DD-PBE0 on HSE06 geometries gives substitutional Mg on the Hf site neighboring substitutional Nb on the Hf site in monoclinic HfO2 (P2_1/c, monoclinic) (charge 0, spin 1/2, about C1 symmetry, nucleus: O with 3 Hf at 2.05 to 2.19 Å, 2.63 Å from the atom with the most spin) (remark: this charge is never the stable one; the sign means little, as η is near 1) a ¹⁷O quadrupolar coupling constant CQ of -1.54 MHz.
DD-PBE0 on HSE06 geometries gives Ag on Al's site in alpha-Al2O3 (R-3c) (charge -1, spin 1/2, about C1 symmetry, nucleus: O with 3 Al at 1.81 to 1.95 Å and 1 Ag at 2.02 Å, 2.02 Å from the atom with the most spin) (remark: the sign means little, as η is near 1) a ¹⁷O quadrupolar coupling constant CQ of 2.58 MHz.